Calculated properties

With rev-vdW-DF2, we obtain for (CH3)2NNH2 adsorbed on Ru(0001) precovered with 1.3 dmbd per nm² (1.59 nm² cell, dmbd: 2,3-dimethylbutadiene) a Bader charge on the adsorbate (net) of 0.13 e, an adsorption-induced work function change of -0.69 eV and a harmonic ν_max of the adsorbate of 3339 cm⁻¹.
Calculations on reacted AlMe2Cl (split into CH3AlCl (on O) and CH3 (on Si)) on a-SiO₂ (4.1 F/nm²) (θ = 0.69 nm⁻²) with r²SCAN on r²SCAN+rVV10 geometries (remark: one small patch, and a learned potential made the glass; the surface is metastable, as it has a lower form; other products may be lower) yield a ΔE_vac relative to the adsorbate-free surface of -0.26 eV.
Calculations on ZrO₂:Ce (Pca2₁, Ce on 6.25% of cation sites) (zero stress, single Zr₃₀Ce₂O₆₄ SQS, lowest-energy unconstrained switching path found, 32 f.u. reversed) with r²SCAN (remark: not checked against measurements) yield an energy barrier for polarization reversal of 30.8 meV per formula unit.
With r²SCAN, we obtain for a Zn atom (bonded to 4 O; 2.62 Å from the defect) at an O vacancy (charge +2; the missing O was bonded to 1 Ga and 2 Zn; nearest metals Zn at 2.4 Å, Zn at 2.6 Å, Ga at 2.8 Å, Ga at 3.4 Å and Ga at 3.4 Å) in amorphous In-Ga-Zn-O (In:Ga:Zn = 1:3:2) (remark: such values missed their lab check; a learned potential made the glass) a ⁶⁷Zn NQCC (C_Q) of -32.0 MHz and a ηQ of 0.87.
With r²SCAN+rVV10, we obtain for antipolar orthorhombic (Pbca) HfO2 with Gd on 3.12% of the cation sites and F on 1.56% of the anion sites (stress-free, one quasi-random Hf31GdO63F cell) a mean net Bader charge of Gd of 2.22 e, a mean net Bader charge of Hf of 2.73 e, a mean net Bader charge of O of -1.37 e and a mean net Bader charge of F of -0.82 e.
With PBE0-D3(BJ), we obtain for the gas-phase reaction CH3I → CH3 + I a bond-breaking enthalpy at 298 K of 231.3 kJ/mol and an entropy change of the reaction at 298 K and 1 bar of 122 J/(mol K).
With r²SCAN+rVV10, we obtain for a surface O atom (bonded to Ga and In, and to Zn of the adsorbate; 1.1 Å below the adsorbate-free surface's top heavy atom; one of 2 alike) beside reacted ZnMe2 (split into CH3Zn (on O) and CH3 (on In)) on bare amorphous InGaZnO4 (coverage 0.86 per nm²) (remark: one small patch, and a learned potential made the glass; other products may be lower) a d(O–Ga) of 1.80 Å, a d(O–In) of 2.12 Å and a distance from surface O to the bonded Zn atom of the adsorbate of 1.95 Å.
With r²SCAN, we obtain for near-interfacial V_O in an amorphous SiO₂/InGaZnO₄ bilayer, both layers amorphous (2.2 Å into the amorphous InGaZnO4 from interface 2, total charge +2, reaction: H in the O vacancy + H on a nearby anion → the vacancy + H2) (remark: one path at one site in one model; not checked against measurements) an ETS − EFS of 0.09 eV.
With transition-state theory on r²SCAN+rVV10, we obtain for the reaction Mo(CO)6 → Mo(CO)5* + CO at a full inhibitor layer of (dimethylamino)trimethylsilane (bound by SiMe3(NMe2) + H* → SiC3H9* + C2H7N; 2.7 per nm²), less one molecule per cell, on OH-terminated amorphous Al₂O₃ (7.2 OH nm⁻²) (A = 1.11 nm², P = 10 Pa) (remark: not checked against measurements; one patch of a glass that a learned potential made; the slab has a lower form; with estimated vibrations) an activation energy for reaction out of the adsorbed state from the Arrhenius equation at 250 °C of 1.27 eV, a log10 of the prefactor of the reaction from the adsorbed state in s⁻¹ at 250 °C of 11.4, a log10 of the rate constant from the adsorbed state in s⁻¹ at 250 °C of -0.9, a log10 of the backward rate constant (s⁻¹) at 250 °C of 4.4 and a log10 of the reactive sticking probability at 250 °C of -11.7.
With HSE06 on r²SCAN+rVV10 geometries, we obtain for B-doped wurtzite AlN with B on 16.7% of cation sites, filling adjacent (0001) planes one after another (Al₄₀B₈N₄₈ cell at zero stress, most favorable ferroelectric switching path found without constraints in 48 formula units) (remark: not checked against measurements) an energy barrier for polarization reversal of 78.2 meV per formula unit.
Calculations on the reaction MoO2Cl2 → MoOCl* + O* + Cl* (in which further bonds part too) on bare Mo(110) surface (1.12 nm² supercell) with r²SCAN+rVV10 (remark: not checked against measurements; other bonds change too) yield an energy change of reaction from isolated reactants to adsorbed products of -6.15 eV.
With optB86b-vdW, we obtain for a stack of WS2, MoS2 and WS2 (bottom to top) in AbA CaC AbA stacking (sites lettered from the bottom, anions in capitals, strained to a common lattice) (remark: not checked against measurements) an in-plane lattice constant of 3.166 Å, an interlayer binding energy per interface of 25.07 meV Å⁻², a potential step ΔV (upper minus lower vacuum) of 0.0 mV and an out-of-plane polarization P_2D (positive upward) of 0.000 pC/m.
Calculations on CH₃N(ads) on CoAl(110) with Al/Co termination with optB88-vdW//rev-vdW-DF2 (remark: the same calculation in rev-vdW-DF2 missed its lab check) yield a formation energy w.r.t. CH₄(g) + NH₃(g) + H₂(g) of 0.18 eV.
With r²SCAN+rVV10, we obtain for the reaction Al(CH3)3(g) → Al(CH3)2* + CH3* (dissociative adsorption; Al(CH3)2 goes to the N rest atom and CH3 to the Ga adatom) at an adatom and the nearest rest atom (bare Ga and bare N) on clean GaN(000-1)-2×2 with Ga adatoms (1.05 nm² cell) (remark: not checked against measurements) an adsorption energy prior to reaction, negative for binding of -2.87 eV and a ΔE_rxn from the separated reactants to the product of -3.87 eV.
Calculations on V_O with SH added, near the amorphous Al₂O₃/amorphous InGaZnO₄ interface (z = 0.2 Å into amorphous InGaZnO₄, with z = 0 at interface 1) with HSE06 (remark: one site in one model; the passivant doesn't stay bonded at the defect) yield a net magnetic moment (spin only) in charge state +1 of 0.00 μB.
With RPBE ΔSCF on r²SCAN+rVV10 geometries, we obtain for a surface Ru atom (bonded to 6 Al and 4 Ru, and to O of the adsorbate; level with the adsorbate-free surface's top heavy atom) beside intact adsorbed MoOCl4 on pristine RuAl (110) facet (θ = 1.00 nm⁻²) (remark: its lab check passed, but had no case like this; at best metastable, as a reacted form is lower) a Ru 3d5/2 CLS relative to the substrate component of -0.15 eV.